HSE predicts that P on Si's site next to interstitial O in β-Si3N4 (P63/m) (net spin 0 μB at charge +1 and 1 μB at charge 0, in a metastable form at charge +1) (remark: it has rearranged away from the named sites; the pair isn't bound at some charges; one vibration describes it poorly; such values missed their lab check) has an energy of the effective phonon mode at charge +1, 1D configuration coordinate for the +1/0 transition of 87 meV, a Huang–Rhys factor in charge state 0, starting from the geometry of charge state +1 of 100 and an energy of the effective phonon mode at charge 0, 1D configuration coordinate for the +1/0 transition of 38 meV. HISS predicts that a lithium-for-magnesium substitution in MgO (Fm-3m, no. 225) (μ_tot(q = 0) = 1 μB, μ_tot(q = -1) = 0 μB) (remark: such values missed their lab check) has an energy of the effective phonon mode at charge 0, 1D configuration coordinate for the 0/-1 transition of 60 meV, a ΔE_rel at q = -1, initial geometry q = 0 of 1.54 eV, a Huang–Rhys factor in charge state -1, starting from the geometry of charge state 0 of 22, an energy of the effective phonon mode at charge -1, 1D configuration coordinate for the 0/-1 transition of 65 meV and a full width at half maximum of the emission band at 0 K for electron capture at charge 0 of 0.78 eV. DD-r2SCAN predicts that a titanium-for-tin substitution in cassiterite (SnO2) (μ_tot(q = +1) = 1 μB, μ_tot(q = 0) = 0 μB) (remark: such values missed their lab check) has an energy of the effective phonon mode at charge +1, 1D configuration coordinate for the +1/0 transition of 30 meV, a ΔE_rel at q = 0, initial geometry q = +1 of 1.38 eV, a Huang–Rhys factor in charge state 0, starting from the geometry of charge state +1 of 38, an energy of the effective phonon mode at charge 0, 1D configuration coordinate for the +1/0 transition of 32 meV and a full width at half maximum of the emission band at 0 K for electron capture at charge +1 of 0.54 eV. r²SCAN gives a sodium-for-aluminum substitution in alpha-Al2O3 (R-3c, no. 167) (μ_tot(q = 0) = 2 μB, μ_tot(q = -1) = 1 μB) (remark: less sure for a partly filled level; such values missed their lab check) an energy of the effective phonon mode at charge 0, 1D configuration coordinate for the 0/-1 transition of 41 meV, a ΔE_rel at q = -1, initial geometry q = 0 of 0.67 eV, a Huang–Rhys factor in charge state -1, starting from the geometry of charge state 0 of 9.9, an energy of the effective phonon mode at charge -1, 1D configuration coordinate for the 0/-1 transition of 43 meV and a full width at half maximum of the emission band at 0 K for electron capture at charge 0 of 0.59 eV. HSE gives a sodium-for-calcium substitution in CaF2 (Fm-3m, no. 225) (μ_tot(q = 0) = 1 μB, μ_tot(q = -1) = 0 μB) (remark: such values missed their lab check) an energy of the effective phonon mode at charge 0, 1D configuration coordinate for the 0/-1 transition of 42 meV, a ΔE_rel at q = -1, initial geometry q = 0 of 3.41 eV, a Huang–Rhys factor in charge state -1, starting from the geometry of charge state 0 of 93, an energy of the effective phonon mode at charge -1, 1D configuration coordinate for the 0/-1 transition of 34 meV and a full width at half maximum of the emission band at 0 K for electron capture at charge 0 of 0.97 eV. DD-r2SCAN gives a calcium-for-hafnium substitution neighboring an oxygen vacancy defect in monoclinic HfO2 (3-coordinate O site, mean O–Hf bond length 2.08 Å, spin-only moments 1 μB (charge +1) and 0 μB (charge 0)) (remark: one charge is never the lowest (negative U); such values missed their lab check) an energy of the effective phonon mode at charge +1, 1D configuration coordinate for the +1/0 transition of 29 meV, a ΔE_rel at q = 0, initial geometry q = +1 of 1.46 eV, a Huang–Rhys factor in charge state 0, starting from the geometry of charge state +1 of 41, an energy of the effective phonon mode at charge 0, 1D configuration coordinate for the +1/0 transition of 31 meV and a full width at half maximum of the emission band at 0 K for electron capture at charge +1 of 0.57 eV. HSE gives a magnesium-for-scandium substitution in cubic Sc2O3 (Ia-3, no. 206) (6-fold O-coordinated Sc site, mean distance 2.12 Å, total magnetic moment 1 μB for q = 0 and 0 μB for q = -1, metastable configuration for q = -1) (remark: the same atoms are lower as another defect; such values missed their lab check) an energy of the effective phonon mode at charge 0, 1D configuration coordinate for the 0/-1 transition of 40 meV, a ΔE_rel at q = -1, initial geometry q = 0 of 1.36 eV, a Huang–Rhys factor in charge state -1, starting from the geometry of charge state 0 of 27, an energy of the effective phonon mode at charge -1, 1D configuration coordinate for the 0/-1 transition of 46 meV and a full width at half maximum of the emission band at 0 K for electron capture at charge 0 of 0.64 eV. HSE gives an aluminum-for-silicon substitution neighboring hydrogen at an interstitial site in quartz (SiO2) (P3221, no. 154) (μ_tot(q = +1) = 1 μB, μ_tot(q = 0) = 0 μB) (remark: such values missed their lab check) an energy of the effective phonon mode at charge +1, 1D configuration coordinate for the +1/0 transition of 29 meV, a ΔE_rel at q = 0, initial geometry q = +1 of 1.24 eV, a Huang–Rhys factor in charge state 0, starting from the geometry of charge state +1 of 27, an energy of the effective phonon mode at charge 0, 1D configuration coordinate for the +1/0 transition of 37 meV and a full width at half maximum of the emission band at 0 K for electron capture at charge +1 of 0.67 eV.